{"formula": "gaseous LaI3", "case": "name: lanthanum triiodide", "xc": "CCSD(T)//ωB97X-D3(BJ)", "vertical ionization energy [eV]": 9.53}
{"formula": "amorphous indium zinc oxide with an atomic In:Zn ratio of 1:2", "case": "O atom (neighbours Zn at 1.89 Å (which has 2 O), Zn at 2.00 Å (4 O), Zn at 2.00 Å (4 O), Zn at 2.02 Å (4 O); 3.13 Å from the defect) at an O vacancy (charge +1; the missing O was bonded to 1 In and 3 Zn; nearest metals Zn at 1.9 Å, Zn at 2.5 Å, In at 2.5 Å, Zn at 2.7 Å and Zn at 3.0 Å)", "xc": "LAK on r2SCAN geometries", "remark": "a learned potential made the glass; this form is never the stable one in HSE06", "net s spin on the atom (in its PAW sphere) [electrons]": 0.004, "net p spin on the atom (in its PAW sphere) [electrons]": 0.054}
{"formula": "pristine surface of amorphous Al2O3", "case": "C atom (in C2H6Al; bonded to 3 H and Al) of reacted AlMe2Cl (split into C2H6Al (on Al and O) and Cl (on Al)), adsorbed at a surface density of 0.90 × 10¹⁴ per cm²", "xc": "r2SCAN+rVV10", "remark": "one small patch, and a learned potential made the glass; other products may be lower", "bond length C-H [Å]": 1.09, "bond length C-Al [Å]": 1.93, "height above the adsorbate-free surface's top heavy atom [Å]": 2.8}
{"formula": "perovskite CaZrO3", "case": "(110) film at -2% biaxial strain, space group Pnma, pseudocubic axes a ≤ b, single domain at 0 K and fixed strain", "xc": "PBEsol", "remark": "not checked against measurements", "mean static permittivity": 33.3, "static permittivity normal to the film": 31.1, "static permittivity along a": 30.6, "static permittivity along b": 30.6, "static permittivity along c": 38.5}
{"formula": "glassy HfAl2O5", "case": "reaction Hf-O + H2O → Hf-OH + H-O of one molecule with one Hf-O bond, at one 3.89 Å bond picked for a low transition state and for a low product, with the attacked Hf bonded to 6 O, and the leaving O to 1 Al and 2 Hf at angles of 64°, 67° and 134° to the bond", "xc": "r2SCAN on r2SCAN+rVV10 geometries", "remark": "not checked against measurements; a learned potential made the glass; other bonds change too; the search is unsure in glasses with a metal; counted from a lower form of the glass", "energy of the molecule beside the bond before it reacts (relative to the free gas and the empty glass) [eV]": -0.91}
{"formula": "interstitial O in a stack of amorphous Al2O3 between TaN(001) electrodes with 4.8 more O per nm²", "case": "3.3 Å inside the electrode from interface 1, 8.0×10¹³ per cm²", "xc": "r2SCAN", "remark": "one site in one model; not checked against measurements", "formation energy at the electrode's Fermi level (against O2 molecules) [eV]": -0.99}
{"formula": "Al(CH3CH(CH2)CH3)2* + TiI4* → Al(CH3CH(CH2)CH3)2I* + TiI3* on the Al-terminated γ-TiAl(110) surface", "xc": "optB88-vdW//rev-vdW-DF2", "remark": "the same calculation in rev-vdW-DF2 missed its lab check; an adsorbed state has a lower form, perhaps behind a barrier; the program warned about an electronic state; close to its periodic image, so may depend on the cell's size; a lower minimum lies just before the saddle; no saddle was found on the path; the top lies below the separated reactants or products", "energy of the proposed path's top above the separately adsorbed reactants [eV]": -1.34}
{"formula": "gas-phase proton-transfer reaction NbF5 + CH3OH → Nb(CH3O)F4 + HF", "xc": "CCSD(T)//ωB97X-D3(BJ)", "remark": "the same calculation in ωB97M-V missed its lab check on transition metals' reaction enthalpies", "reaction enthalpy at 298 K [kJ/mol]": -5.2}
{"formula": "neutral As atom interacting with a neutral La atom in vacuum", "case": "lowest electronic state obtained, classical binary collision, repulsive part of the potential only, energy in the centre-of-mass frame", "xc": "scalar-relativistic MP2", "remark": "not checked against measurements", "momentum-transfer cross section (at 100 eV) [Å²]": 5.25, "momentum-transfer cross section (at 300 eV) [Å²]": 3.23, "momentum-transfer cross section (at 1000 eV) [Å²]": 1.76, "momentum-transfer cross section (at 3000 eV) [Å²]": 0.924}
{"formula": "crystalline InGaZnO4 (R3m) at a substitutional Sb doping level of 1.4×10²¹/cm³ (Zn-site fraction 11.1%)", "case": "non-SOC calculation, crystal with distinct Ga and Zn layers, ordered array of charge-neutral dopants, undoped lattice constants from r2SCAN", "xc": "HSE06 on r2SCAN geometries", "remark": "this method missed its lab check", "computed change in the band gap (undoped host with as many electrons in jellium) [eV]": -0.130, "rise of the absorption edge (undoped host with as many electrons in jellium) [eV]": 1.257, "optical effective mass (undoped host with as many electrons in jellium) [m_e]": 0.443, "unscreened plasma energy (undoped host with as many electrons in jellium) [eV]": 2.06}
{"formula": "non-crystalline Ga2O3", "case": "O atom (bonded to 3 Ga; 2.63 Å from the defect) at an O vacancy holding two H (charge +2; as one H on metal and a hydroxyl; the missing O was bonded to 4 Ga; nearest metals Ga at 1.8 Å, Ga at 2.1 Å, Ga at 2.2 Å, Ga at 2.4 Å and Ga at 3.3 Å)", "xc": "r2SCAN", "remark": "such values missed their lab check; a learned potential made the glass", "quadrupole coupling C_Q of ¹⁷O [MHz]": 6.16, "field-gradient asymmetry η": 0.36}
{"formula": "gas-phase reaction RuCp(allyl)(CO) + NH3 → Ru(allyl)(NH2)(CO) + CpH", "xc": "r2SCAN-D4//PBE0-D3(BJ)", "remark": "not checked against measurements", "reaction enthalpy at 298 K [kJ/mol]": 202.0}
{"formula": "oxygen vacancy near the a-Al2O3/β-Ga2O3(-201) interface", "case": "6.0 Å into the β-Ga2O3 from interface 1, total charge 0, reaction: the O vacancy + H2 → 2 H on its cations", "xc": "r2SCAN+rVV10", "remark": "one path at one site in one model; not checked against measurements", "energy of the transition state relative to the neutral site alone and H2 in the gas [eV]": 2.71, "energy of the final state relative to the neutral site alone and H2 in the gas [eV]": 0.77}
{"formula": "the reaction MoH2Cp2* + H* → MoHCp2* + H2* on Mo(110) precovered with 11.4 H per nm²", "case": "1.75 nm² cell", "xc": "rev-vdW-DF2", "remark": "this method missed its lab check on clean surfaces' barriers; the barrier may be far too high, as the path may not begin at the reactant's lowest pose; the clean surface's value is doubtful; the clean surface's cell may differ in width", "energy of the transition state less that on the clean surface, both relative to the gas [eV]": 0.99}
{"formula": "reaction Mo(CH3NCH2)(N(CH3)2)3* → Mo(N(CH3)2)3* + CH3NCH2* on Si-terminated hexagonal MoSi2(10-11)", "xc": "harmonic transition-state theory on RPBE//rev-vdW-DF2", "remark": "no saddle, as the path falls straight to the products", "log10 of the forward rate constant in s⁻¹ (200 °C)": 13.0, "log10 of the forward rate constant in s⁻¹ (300 °C)": 13.1, "log10 of the forward rate constant in s⁻¹ (400 °C)": 13.1, "log10 of the backward rate constant in s⁻¹ (300 °C, per site at unit coverages)": 1.4}
{"formula": "HF2⁻-mediated Sn–O bond scission in the SnO2 model cluster Sn(OH)3-OSn(OH)3 in water", "case": "no further explicit waters, etchant at 1 mol/L, a path on which the metal first binds the new group", "xc": "r2SCAN-D4/SMD//B3LYP-D4", "remark": "this method missed its lab check; the metal has fewer neighbors than in many solids, so may react far more easily than its film; the metal may hold too few waters; with so few waters the separated reactants lie too high, so the etchant seems too reactive; ωB97M-V's barriers on metals are below measured ones; forms with a further bridge, which can be much lower, were left out", "Gibbs energy barrier at 25 °C (largest rise from the reactants or any minimum reached first, even off the path) [kJ/mol]": 104.7, "log10 of the Eyring rate per bond in s⁻¹ (25 °C, 1 mol/L of etchant)": -5.5}
{"formula": "unimolecular gas-phase decomposition of BH(AsH3) to BH + AsH3", "xc": "PBE0-D3(BJ)//ωB97X-D3(BJ)", "remark": "not checked against measurements; a ground state's spin is unsure; a species has a lower, rearranged form; the neutral has a lower form", "bond dissociation energy at 0 K [eV]": 0.84}
{"formula": "gaseous SeCl(OiPr)⁺", "case": "doublet, cation of: chloro(isopropoxo)selenium", "xc": "ωB97X-D3(BJ)", "remark": "the ion is at best metastable", "Se-Cl distance [Å]": 2.082, "Se-O distance [Å]": 1.682, "Cl-Se-O angle [degrees]": 106}
{"formula": "interstitial molecular O2 in amorphous In-Ga-Zn-O with In:Ga:Zn of 10:1:1", "case": "site bordering a void, molecular O2 with S = 1 for q = 0, O–In bond length 2.64 Å, other O without metal bonds", "xc": "HSE06 (relaxed in HSE06)", "remark": "a learned potential made the glass; not checked against measurements, and a related check on crystals missed; one site in one model; includes a lasting rearrangement of the glass", "effective correlation energy U [eV]": -0.09}
{"formula": "H2O* + I* -> HI* + OH* on Al/Rh-terminated RhAl (110)", "xc": "rev-vdW-DF2", "remark": "this method missed its lab check", "activation barrier from the separately adsorbed reactants [eV]": 1.29}
{"formula": "the gas-phase dissociative ionization e⁻ + SiFCl2I → SiFClI + Cl⁺ + 2 e⁻", "xc": "ωB97M-V//ωB97X-D3(BJ)", "remark": "not checked against measurements", "thermochemical threshold energy at 0 K [eV]": 17.71}
{"formula": "the intermediate in the aqueous cleavage of the Ga-O bond of Ga(OH)2(H2O)-OZn(OH)(H2O)2 (a cluster model of an oxide of In, Ga, Zn or Sn, such as IGZO or ITO) by HF2⁻", "case": "3 further explicit waters, etchant at 1 mol/L, a path on which the metal first binds the new group; at this point: with the bond whole and a new group other than water on the metal", "xc": "ωB97M-V/SMD//B3LYP-D4", "Ga-O Wiberg bond order (bond to the leaving group)": 0.59, "intrinsic atomic orbital charge on the central Ga [e]": 1.40, "intrinsic atomic orbital charge on the leaving O [e]": -0.98, "Ga-F Wiberg bond order (new bond)": 0.57}
{"formula": "β-N4Si3", "sg": "#176", "case": "germanium–hydrogen defect pair (Ge_Si–H_i), most stable configuration of each charge state", "xc": "HSE06", "remark": "not checked against measurements", "relaxation volume (charge +1, Fermi level at the valence band top) [Å³]": 6.0, "relaxation volume (charge +1, Fermi level at the conduction band bottom) [Å³]": 8.2, "slope of the formation energy with tensile biaxial strain in the (001) plane (charge +1, Fermi level at the valence band top) [meV/%]": -167, "slope of the formation energy with tensile strain under uniaxial stress along [100] (charge +1, Fermi level at the valence band top, minimum over orientations) [meV/%]": -57, "slope of the formation energy with tensile strain under uniaxial stress along [100] (charge +1, Fermi level at the valence band top, maximum over orientations) [meV/%]": -38}
{"formula": "amorphous InGaZnO4", "case": "In atom (neighbours O at 2.07, 2.12, 2.19, 2.23 and 2.35 Å; H at 1.91 Å; nearest metal Zn at 2.96 Å; 1.91 Å from the defect) at interstitial H (charge 0; as H on metal; nearest metals Zn at 1.7 Å, In at 1.9 Å, Ga at 2.8 Å, Zn at 2.8 Å and In at 2.9 Å)", "xc": "r2SCAN", "remark": "a learned potential made the glass; the structure isn't a minimum in HSE06; this form is never the stable one in HSE06", "net s spin on the atom (in its PAW sphere) [electrons]": -0.003, "net p spin on the atom (in its PAW sphere) [electrons]": 0.004, "net d spin on the atom (in its PAW sphere) [electrons]": 0.023}
{"formula": "gas-phase EI fragmentation Al(CF3)Cl + e⁻ → [Al(CF3)]⁺ + Cl + 2e⁻", "xc": "PBE0-D3(BJ)//ωB97X-D3(BJ)", "remark": "not checked against measurements", "thermochemical threshold energy at 0 K [eV]": 12.02}
{"formula": "gas-phase reaction MoF5 + NH3 → MoF4(NH2) + HF", "xc": "ωB97M-V//PBE0-D3(BJ)", "remark": "not checked against measurements", "reaction enthalpy at 298 K [kJ/mol]": -20.2, "Gibbs energy of reaction at 298 K and 1 bar [kJ/mol]": -15, "Gibbs energy of reaction at 500 K and 1 bar [kJ/mol]": -12, "Gibbs energy of reaction at 700 K and 1 bar [kJ/mol]": -12}
{"formula": "Au3Hf", "sg": "#59", "case": "r2SCAN-relaxed structure, a < c < b", "xc": "HSE06 + Boltzmann transport with a constant mean free path", "remark": "not checked against measurements", "transverse orbital magnetoresistance Δρ/ρ (averaged over three axes, with field times mean free path at 100 T nm) [%]": 1.7, "transverse orbital magnetoresistance Δρ/ρ (averaged over three axes, with field times mean free path at 1000 T nm) [%]": 34, "longitudinal orbital magnetoresistance Δρ/ρ (averaged over three axes, with field times mean free path at 100 T nm) [%]": 0.84, "longitudinal orbital magnetoresistance Δρ/ρ (averaged over three axes, with field times mean free path at 1000 T nm) [%]": 13}
{"formula": "wurtzite Al0.67Sc0.33N with Gd on 12.5% of the cation sites", "case": "stress-free, one quasi-random Al26Sc16Gd6N48 cell", "xc": "PBEsol", "remark": "not checked against measurements", "lattice constant a [Å]": 3.372, "lattice constant c [Å]": 5.008}
{"formula": "zinc-blende CdS", "case": "nitrogen substituting for sulfur (NS)", "xc": "HSE06", "remark": "this charge state isn't settled", "distance from the N atom to its nearest neighbour, S (charge +3) [Å]": 1.57, "displacement of the N atom from the lattice site (charge +3) [Å]": 1.04, "distance from the N atom to its nearest neighbour, S (charge +2) [Å]": 1.66, "displacement of the N atom from the lattice site (charge +2) [Å]": 1.29}
{"formula": "Pbcn HfO2", "case": "epitaxially strained to the (001) plane of the polar phase at -1% biaxial strain, in its own lowest-energy orientation", "xc": "r2SCAN+rVV10", "remark": "not checked against measurements", "shortest edge of the pseudocubic cell [Å]": 4.968, "middle edge of the pseudocubic cell [Å]": 5.179, "longest edge of the pseudocubic cell [Å]": 5.670}
{"formula": "reaction NH2* + NH* → NH3* + N* on N/Ti-terminated TiN(100)", "xc": "RPBE//rev-vdW-DF2", "activation barrier from the separately adsorbed reactants [eV]": 1.30}
{"formula": "Sb_Ga in free-standing monolayer GaS", "xc": "r2SCAN+rVV10", "remark": "such values missed their lab check", "transition level above valence band (+2/+1) [eV]": 0.10, "transition level below conduction band (+2/+1) [eV]": 2.70, "transition level relative to the vacuum level (+2/+1) [eV]": -6.39, "transition level above valence band (+1/0) [eV]": 0.77, "transition level below conduction band (+1/0) [eV]": 2.04, "transition level relative to the vacuum level (+1/0) [eV]": -5.73}